DFT results

r2SCAN with HSE06 band edges gives the Al_Hf defect in ordered Hf₀.₅Zr₀.₅O₂ (space group P2₁) (ordered alloy, at the chemical-potential limit that minimizes the defect formation energy, μ_Al = -6.62 eV and μ_Hf = -9.21 eV referenced to the elements) (remark: not checked against measurements) a formation energy with Fermi level at valence band top (charge +1) of 1.42 eV, a formation energy with Fermi level at valence band top (charge 0) of 2.65 eV, a formation energy with Fermi level at valence band top (charge -1) of 3.75 eV and a formation energy with Fermi level in mid gap of 0.89 eV.
rev-vdW-DF2 predicts that an ordered monolayer of the carboxylic acid C9H18O2 (R-COOH → RCOO* + H*, R = octyl, H* on a surface anion) on bare monoclinic HfO₂(1̄11) substrate (2.29 × 10¹⁴ molecules/cm², 1 per cell) (remark: this kind of calculation missed its lab check; such changes were mostly too negative) has a change in work function on coating (the step in the vacuum level, with no band bending) of -1.33 eV.
B2GP-PLYP-D3(BJ)//ωB97X-D3(BJ) gives the gas-phase dissociative ionization e⁻ + Ti(NH2)3(NMe2) → Ti(NH2)3 + NMe2⁺ + 2 e⁻ (remark: not checked against measurements; a ground state's spin is unsure; the ion is taken intact, though it has a lower isomer) a thermochemical threshold energy at 0 K of 12.19 eV.
PBE0-D3(BJ) on r2SCAN+rVV10 geometries predicts that the reaction Si-O + HBr → Si-Br + H-O of one molecule with one Si-O bond in porous organosilicate glass (SiCOH) with a CH3:Si ratio of 2:3 (Si₂₇C₁₈O₄₅H₅₄ model) (attack on Si bonded to 4 O, cleaving one typical 1.62 Å bond to O that bridges 2 Si at 141°) (remark: not checked against measurements; the glass is a bond-switching model) has an energy of the molecule beside the bond before it reacts (relative to the free gas and the empty glass) of -0.37 eV.
ωB97M-V/SMD//B3LYP-D4 gives the cleavage of the SiF-Si bond beneath the dimer of the H-capped Si9 cage model of Si(100) by HF₂⁻ in water (microsolvated by 3 extra waters, 1 mol/L etchant, associative route) (remark: this method missed its lab check) an electronic energy of the product complex relative to the separated reactants of -165.5 kJ/mol.
HSE06 predicts that a C dangling bond (backed by three Si, a C adatom over a second-layer C) near the interface of SiO2 on the polar faces of 4H-SiC (model 2) (0.4 Å into the amorphous SiO₂ from interface 1, the Si face (0001) of 4H-SiC against SiO₂) (remark: one site in one model; this method missed its lab check) has an isotropic C-13 hyperfine coupling of the atom with the most spin (charge state 0) of 238.7 MHz.
rev-vdW-DF2 predicts that CHCHC adsorbed on Si-terminated TaSi2(10-12) (remark: the surface itself rearranges) has a net Bader charge on the adsorbate of -2.18 e, a work function change on adsorption (one adsorbate per 1.53 nm²) of -0.23 eV and a highest harmonic wavenumber of the adsorbate of 2991 cm-1.
PBEsol ΔSCF on r2SCAN+rVV10 geometries gives a surface Ru atom (bonded to H and 9 Ru, and to C and Si of the adsorbate; 0.1 Å above the adsorbate-free surface's top heavy atom) beside reacted SiMe3(OEt) (split into C4H11OSi (on Ru) and CH3 (on Ru)) on pristine ruthenium (0001) substrate (surface coverage 0.99 nm⁻²) (remark: its lab check passed, but had no case like this; other products may be lower) a core-level Ru 3d5/2 binding energy (from the Fermi level, calibrated to one measured line) of 279.80 eV and a core-level Ru 3d5/2 binding-energy shift (relative to the substrate's own line) of -0.19 eV.
transition-state theory on rev-vdW-DF2//r2SCAN+rVV10 gives the reaction N-H* + MoCl5 → N-MoCl4* + HCl at a full inhibitor layer of dichlorodimethylsilane (bound by SiMe2Cl2 + H* → SiC2H6Cl* + HCl; 2.6 per nm²), less one molecule per cell, on amorphous Si₃N₄ with surface densities of 4.3 NH₂ and 4.3 NH per nm² (1.16 nm² slab cell, gas phase at 10 Pa) (remark: not checked against measurements; its edge-sharing tetrahedra may be unusually reactive; one patch of a glass that a learned potential made; the slab has a lower form; with estimated vibrations) a log10 of the net rate per site in s⁻¹, ignoring competing reactions (250 °C) of -2.5, a log10 of the net rate per site in s⁻¹, ignoring competing reactions (400 °C) of -2.4 and a log10 of the net rate per site in s⁻¹, ignoring competing reactions (550 °C) of -2.3.
B2GP-PLYP-D3(BJ)//ωB97X-D3(BJ) gives the electron-induced heterolytic cleavage CH₂(SiH₃)₂ → SiH₃CHSiH₃⁺ + H⁻ with isomerization of the cation in the gas phase (parent molecule: 1,3-disilapropane) (remark: not checked against measurements) a thermochemical threshold energy at 0 K of 9.91 eV.
ωB97M-V/SMD//B3LYP-D4 predicts that Cl⁻-induced Al–O bond scission in the Al₂O₃ model cluster Al(OH)₂(H₂O)-OAl(OH)₂(H₂O) in water (3 extra explicit H2O, [etchant] = 1 M, incoming ligand coordinates to the metal first) (remark: this method missed its lab check; includes the metal's uptake of water; the metal may hold too few waters; forms with a further bridge, which can be much lower, were left out) has an electronic energy of the reactant complex relative to the separated reactants of -79.6 kJ/mol, an electronic energy of the first transition state relative to the separated reactants (Al-Cl forms) of -63.7 kJ/mol, an electronic energy of the intermediate relative to the separated reactants (with the bond whole and a new group other than water on the metal) of -69.7 kJ/mol, an electronic energy of the second transition state relative to the separated reactants (Al-O breaks) of -39.0 kJ/mol and an electronic energy of the product complex relative to the separated reactants of -54.4 kJ/mol.
r2SCAN predicts that the Cl dopant at the O site of amorphous In-Zn-O with cation ratio In:Zn = 2:1 (charge +1, as a chloride ion, with Cl bonded to In at 2.52 Å, In at 2.60 Å, Zn at 2.61 Å, In at 2.62 Å) (remark: a learned potential made the glass) has a highest harmonic wavenumber of the defect's atoms, with the host held of 304 cm-1 and a Bader charge of that Cl of -0.66 e.
transition-state theory on optB88-vdW//r2SCAN+rVV10 gives tricarbonyl(trimethylenemethane)ruthenium adsorbed on a full inhibitor layer of (dimethylamino)trimethylsilane (bound by SiMe3(NMe2) + H* → SiC3H9* + C2H7N; 2.7 per nm²) on amorphous MoO3 with 4.1 OH per nm² (a model of molybdenum's native oxide) (1.46 nm² cell) (remark: not checked against measurements; one patch of a glass that a learned potential made; with estimated vibrations) a log10 of the rate constant of molecular desorption in s⁻¹ (150 °C) of 10.7, a log10 of the rate constant of molecular desorption in s⁻¹ (250 °C) of 12.0 and a log10 of the rate constant of molecular desorption in s⁻¹ (350 °C) of 12.9.
r2SCAN+SOC + Boltzmann transport with a constant relaxation time gives ZrCo3B2 (space group P6/mmm) (r2SCAN structure) (remark: the same calculation in r2SCAN missed its lab check on Hall coefficients for a constant mean free path; the lattice has imaginary phonons at 295 K in one or more functionals; the mean Hall coefficient's sign depends on the scattering that is assumed; so anisotropic that a polycrystal's value can lie far from the mean) an ordinary weak-field Hall coefficient at 295 K (negative if electron-like) (field along a) of 1.31 ×10⁻¹⁰ m³/C, an ordinary weak-field Hall coefficient at 295 K (negative if electron-like) (field along c) of -2.15 ×10⁻¹⁰ m³/C and an ordinary weak-field Hall coefficient at 295 K (negative if electron-like) (averaged over directions) of 0.160 ×10⁻¹⁰ m³/C.
HSE06 on r2SCAN+rVV10 geometries gives the 180° domain wall on (10-10) in wurtzite GaN (the zigzag inversion boundary IDB*, at -3% biaxial strain across the polar axis) (remark: not checked against measurements) a wall energy of 365.1 mJ/m² and a barrier for the whole wall to move one step of 713.7 mJ/m².
LAK with a full core hole on r2SCAN geometries predicts that an O atom (neighbours Ga at 1.95 Å (which has 3 O), Ga at 1.97 Å (5 O), Ga at 2.00 Å (4 O), Ga at 2.10 Å (5 O); 2.22 Å from the defect) at an O vacancy (charge 0; the missing O was bonded to 3 Ga; nearest metals Ga at 1.6 Å, Ga at 1.6 Å, Ga at 1.9 Å, Ga at 3.4 Å and Ga at 3.5 Å) in Ga₂O₃ in the amorphous state (remark: such values missed their lab check; a learned potential made the glass) has a shift of the onset of the O K-edge absorption (relative to the same atom without the defect) of -0.98 eV and a shift of the centroid of the O K-edge absorption (relative to the same atom without the defect) of -0.23 eV.
PBEsol gives polar orthorhombic (Pca21) Hf0.5Zr0.5O2 with La on 12.5% of the cation sites and compensating vacancies on 3.12% of the O sites ((111) film at 0% biaxial strain, one quasi-random Hf14Zr14La4O62 cell, single domain, axis 1 the long one and 3 along the polarization as counted from fluorite) (remark: not checked against measurements) an elastic constant C44 of 67 GPa, an elastic constant C55 of 58 GPa and an elastic constant C66 of 74 GPa.
HSE06 predicts that a Hᵢ-Nb_Mo pair in 2H-molybdenum disulphide (space group P6₃/mmc) (2H polytype, at the measured lattice, charge 0, Cs symmetry, local vibrational mode: the 2nd highest of 3, a bend or wag of H across its bond to S) (remark: the structure may be metastable in r2SCAN) has a harmonic wavenumber of 569 cm-1.
HSE06 on r2SCAN geometries gives an O atom (bonded to 2 In and 1 Ga; 2.93 Å from the defect) at an O vacancy (charge 0; the missing O was bonded to 1 In, 1 Ga and 1 Zn; nearest metals Zn at 1.4 Å, Ga at 1.7 Å, In at 1.9 Å, Zn at 2.8 Å and Zn at 3.4 Å) in InGaZnO₄ (amorphous, low density, 5.53 g/cm³) (remark: such values missed their lab check; a learned potential made the glass) a quadrupole coupling C_Q of ¹⁷O of 5.95 MHz.
transition-state theory on r2SCAN+rVV10 predicts that MoO2Cl2 adsorbed on a full inhibitor layer of butylamine (bound by BuNH2 → C4H10N* + ½ H2; 5.6 per nm²) on pristine TiN(100) (1.78 nm² slab cell, gas phase at 10 Pa) (remark: not checked against measurements; it binds more strongly between the inhibitors; with estimated vibrations) has a log10 of the equilibrium fractional coverage by the intact molecule, ignoring reactions (400 °C) of -8.5.
r2SCAN-D4//ωB97X-D3(BJ) gives the EI fragmentation Co(SiH₃)(CO) + e⁻ → [SiH₃]⁺ + Co(CO) + 2e⁻ (gas phase) (remark: not checked against measurements) a thermochemical threshold energy at 0 K of 10.87 eV.
r2SCAN-D4//ωB97X-D3(BJ) predicts that the gas-phase dissociative electron attachment e⁻ + nPrSH → CH2CH2SH + CH3⁻ (parent molecule: 1-propanethiol) (remark: not checked against measurements) has a thermochemical threshold energy at 0 K of 3.48 eV.
rev-vdW-DF2 gives the formation of Mo(NH₂)Br* and H* from Mo(NH₃)Br* on the Mo/N-terminated β-Mo₂N(001) slab a N-H distance in the transition state (breaking bond) of 1.33 Å, a magnitude of the transition state's imaginary frequency (rigid slab) of 1119 cm-1, a net Bader charge on the adsorbate in the transition state of -0.36 e and a zero-point correction to the forward barrier of -0.17 eV.
r2SCAN+rVV10 predicts that the reaction SiH2Cl* + H* → SiH2* + HCl(g) (elimination from an adsorbed fragment; the group's Cl leaves with the other site's H, and its Si atom bonds to that site) at an atom of a step's edge and a top atom bonded to it (C-SiH2Cl and Si-H) on otherwise H-covered 4H-SiC(0001) with bilayer steps (2.62 nm² cell) (remark: not checked against measurements) has an activation barrier (from the start of the path) of 2.84 eV and a reverse barrier (from the adsorbed products) of 0.33 eV.